1. zirconium (space group P63/mmc, no. 194), Ir_i diffusion: optB86b-vdW on r2SCAN geometries (remark: not checked against measurements; a lower path may be missing) highest saddle-point energy along the Ir diffusion path relative to bulk Ir 0.55 eV
2. elemental tantalum (space group Im-3m, no. 229), Ir_i diffusion: RPBE on r2SCAN geometries (remark: not checked against measurements) highest saddle-point energy along the Ir diffusion path relative to bulk Ir 2.65 eV